Calculated properties

| Compound | Symmetry | System | Method | Remark | Surface formation energy [J m⁻²] | experimental value |
|---|---|---|---|---|---|---|
| MnZnTe2 (manganese zinc telluride) | P-3m1 | (10-10) surface plane, 3.6 Å thin film | DFT (LDA) | doubtful: it includes the strain energy of another functional's geometry | 0.62 | - |
| 4H-elemental silver (0001) | P6_3/mmc | 7.0 Å thin film | PBE+D4 | doubtful: it includes the strain energy of another functional's geometry | 1.29 | Ag (Fm-3m): mean surface energy 1.14 J/m² |
| full-Heusler TiRu2Al (110) | - | 8.5 Å thin film | MACE-MPA-0 (machine-learned potential) | - | 2.47 | - |
| ZrRuSi2 (zirconium ruthenium silicide) | Pmc2_1 | (010) surface plane, 21.2 Å thin film | DFT (PBE) | doubtful: it includes the strain energy of another functional's geometry | 2.48 | - |
| Fe2PtNi intermetallic | Pmmm | (110) surface plane, 4.2 Å thin film | DFT (PBE) | doubtful: it includes the strain energy of another functional's geometry | 1.83 | - |
| Ti3NbN4 | R-3m | (11-20) surface, 7.4 Å film | DFT (LDA) | - | 3.14 | - |
| Ta2NbC3 | Immm | (010) surface, 4.5 Å film | DFT (PBE) | - | 1.66 | - |
| Ga2CS (11-20) | R3m | 3.5 Å thin film | DFT (PBE) | - | 0.75 | - |
| CoAl2 intermetallic | I4/mmm | (001) surface plane, 12.4 Å thin film | EAM (force field) | - | 1.16 | - |
| MoPt2-type VPt2 (010) | Immm | 9.6 Å thin film | DFT (r2SCAN) | doubtful: it includes the strain energy of another functional's geometry | 2.92 | - |
| SrCaMg4 intermetallic | P6_3mc | (10-10) surface plane, 16.5 Å thin film | DFT (r2SCAN) | doubtful: it includes the strain energy of another functional's geometry | 0.61 | - |
| GeSiO4 (001) | P2_1/c | 4.7 Å thin film | DFT (PBEsol) | - | 1.08 | - |